## wurtzite AlN (P63mc), Sc on Al's site next to interstitial N, charge 0, Cs symmetry
PBEsol at r2SCAN's lattice results
bond length r(N–N) in the defect center: 1.356 angstrom